Computed values

When a V_Al⁰ center in trigonal aluminum antimonide (AlSb) in P3m1, No. 156 (under +1% of biaxial strain in the (0001) plane, 36-atom cell) is calculated with PBE (remark: doubtful), the net spin moment of the cell is 0.241 μB and the largest spin moment on one atom is 0.032 μB.
We ran HSEsol on a Sb_Ga⁰ center in orthorhombic Al3GaSb3Bi in Pmm2, No. 25 (32-atom cell) and found that its net spin moment of the cell is 0.000 μB and its largest spin moment on one atom is 0.000 μB.
When a V_Hf⁰ center in tetragonal Hf2N2O in I4/mmm, No. 139 (25-atom cell) is calculated with PBE (remark: doubtful: the moment doesn't fit the electron count, so bands are partly filled on this k-mesh), the net spin moment of the cell is 3.702 μB and the largest spin moment on one atom is 0.577 μB.
We ran r2SCAN+rVV10 on a V_Si⁰ center (site 1 of 2) in triclinic SnMg4GeSi2N8 in P1, No. 1 (32-atom cell) (remark: doubtful) and found that its net spin moment of the cell is 2 μB and its largest spin moment on one atom is 0.640 μB.
We ran PW91 on Sn substituting for Ga (site 2 of 3) in Ga3Nb3N8 in Pm (1 in 6) (remark: doubtful) and found that its net spin moment of the cell is 0.376 μB and its largest spin moment on one atom is 0.114 μB.
When a F_i⁰ center in trigonal Zn2CdTe3 in P3m1, No. 156 (24-atom cell) is calculated with HSE06 (remark: doubtful), the net spin moment of the cell is 0.000 μB and the largest spin moment on one atom is 0.000 μB.
When a Fe_Ga center in orthorhombic AlGa2As3 in Imm2, No. 44 (1 in 10) is calculated with PBEsol (remark: doubtful: the moment doesn't fit the electron count, so bands are partly filled on this k-mesh), the net spin moment of the cell is 4.539 μB and the largest spin moment on one atom is 3.089 μB.
We ran PBEsol+D3 on an As_Se center in monoclinic silicon diselenide (SiSe2) in C2/c, No. 15 (1 in 24) and found that its net spin moment of the cell is 1 μB and its largest spin moment on one atom is 0.258 μB.
When a Sb_Cd center in a sheet of cadmium chloride (CdCl2) (25% Sb) is calculated with LDA, the net spin moment of the cell is 1 μB and the largest spin moment on one atom is 0.328 μB.
When a Cu_Mg center in α-magnesium hydride (1 in 16) is calculated with mBJ, the net spin moment of the cell is 1 μB and the largest spin moment on one atom is 0.561 μB.
We ran PW91 on a neutral In vacancy (site 2 of 4) in In4AlAs5 in Cm (30-atom cell) (remark: doubtful: the moment doesn't fit the electron count, so bands are partly filled on this k-mesh) and found that its net spin moment of the cell is 0.579 μB and its largest spin moment on one atom is 0.059 μB.
We ran PBE+D3(BJ) on an As_Ge⁰ center (site 1 of 2) in a sheet of GeAsSe (24-atom cell) (remark: doubtful) and found that its net spin moment of the cell is 1 μB.
We ran revPBE on a Bi_Ti center in cubic titanium orthosilicate (TiSiO4) in F-43m, No. 216 (1 in 4) and found that its net spin moment of the cell is 1 μB and its largest spin moment on one atom is 0.186 μB.
We ran PW91 on a N_O center in tetragonal lanthanum phosphate (LaPO4) in I4_1/amd, No. 141 (1 in 24) and found that its net spin moment of the cell is 1 μB and its largest spin moment on one atom is 0.803 μB.
When a F_O center in tetragonal zinc chromite (ZnCr2O4) in I4_1/amd, No. 141 (1 in 16) is calculated with PBEsol (remark: doubtful: the moment doesn't fit the electron count, so bands are partly filled on this k-mesh), the net spin moment of the cell is 0.889 μB and the largest spin moment on one atom is 3.327 μB.
We ran HSE06 on a Pb_Al center (3-fold site) in trigonal AlGaNP in P3m1, No. 156 (1 in 8) (remark: doubtful) and found that its net spin moment of the cell is 1 μB.
When an In_Sn center in trigonal SnZrS2Se2 in P3m1, No. 156 (1 in 4) is calculated with r2SCAN+D3(BJ) (remark: doubtful), the net spin moment of the cell is 0.000 μB and the largest spin moment on one atom is 0.000 μB.
We ran PBE+D3 on C substituting for N (next to 1 Ge and 3 Si) in GeSi2N4 in Imma (6.25% C) (remark: doubtful) and found that its net spin moment of the cell is 0.463 μB and its largest spin moment on one atom is 0.214 μB.
When a Sn_Sb center in hexagonal Ca4Sb2Se in P-6m2, No. 187 (25% Sn) is calculated with rSCAN, the net spin moment of the cell is 1 μB and the largest spin moment on one atom is 0.092 μB.
When a Si_B center (site 1 of 2) in hexagonal boron nitride (BN) in P-6m2, No. 187 (1 in 18) is calculated with rev-vdW-DF2, the net spin moment of the cell is 1 μB and the largest spin moment on one atom is 0.265 μB.
We ran PBE on Sb substituting for Te (site 4 of 5) in W2Mo2Se3Te5 in P3m1 (1 in 15) (remark: doubtful) and found that its net spin moment of the cell is 0.352 μB and its largest spin moment on one atom is 0.086 μB.
We ran PBEsol on a Bi_Te center in trigonal Cd2SeTe in P3m1, No. 156 (1 in 9) (remark: doubtful) and found that its net spin moment of the cell is 0.254 μB and its largest spin moment on one atom is 0.057 μB.
We ran r2SCAN on an Al_Sb⁰ center (next to 1 Al and 3 In) in trigonal AlInSb2 in P3m1, No. 156 (36-atom cell) (remark: doubtful) and found that its net spin moment of the cell is 0.248 μB and its largest spin moment on one atom is 0.016 μB.
We ran vdW-DF-C09 on a neutral O vacancy (site 2 of 4) in KLaTi2O6 in Cm (30-atom cell) (remark: doubtful: the moment doesn't fit the electron count, so bands are partly filled on this k-mesh) and found that its net spin moment of the cell is 1.25 μB and its largest spin moment on one atom is 0.172 μB.
We ran PBEsol on a Si_Al center (next to 3 As and 1 Sb) in trigonal Al3PAsSb in P3m1, No. 156 (8.33% Si) (remark: doubtful) and found that its net spin moment of the cell is 0.443 μB and its largest spin moment on one atom is 0.057 μB.
When P substituting for Se (next to 1 Cd and 3 Mg) in MgCdSe2 in P3m1 (25% P) is calculated with PBE (remark: doubtful), the net spin moment of the cell is 0.250 μB and the largest spin moment on one atom is 0.095 μB.
We ran PBE on a neutral Zn vacancy (site 1 of 3) in MgZnSe2 in P3m1 (36-atom cell) (remark: doubtful: the moment doesn't fit the electron count, so bands are partly filled on this k-mesh) and found that its net spin moment of the cell is 1.893 μB and its largest spin moment on one atom is 0.300 μB.
We ran vdW-DF-cx on a neutral Ti vacancy in CsTiF3 in Pm-3m (40-atom cell) and found that its net spin moment of the cell is 12 μB and its largest spin moment on one atom is 1.688 μB.
When a Zr_Sc center in rhombohedral AlScSb2 in R3m, No. 160 (1 in 7) is calculated with PBE (remark: doubtful), the net spin moment of the cell is 0.247 μB and the largest spin moment on one atom is 0.055 μB.
When a V_Zr⁰ center in tetragonal HZO (HfZrO4) in P-4m2, No. 115 (24-atom cell) is calculated with LDA, the net spin moment of the cell is 4.001 μB and the largest spin moment on one atom is 0.537 μB.
When a S_F center in α-calcium fluoride (1 in 32) is calculated with r2SCAN+rVV10, the net spin moment of the cell is 1 μB and the largest spin moment on one atom is 0.603 μB.
When a Sb_Mg center in monoclinic magnesium metasilicate (MgSiO3) in C2/m, No. 12 (25% Sb) is calculated with PBEsol, the net spin moment of the cell is 1 μB and the largest spin moment on one atom is 0.241 μB.